Calculated properties

ordered Mg0.5Zn0.5Se [P3m1], [0001] axis strained uniaxially by +4.5%
functional: r²SCAN
electron effective mass m*: 0.16 m_e

ZnAl4As4Se [R3m]
functional: r²SCAN
electron effective mass m*: 0.34 m_e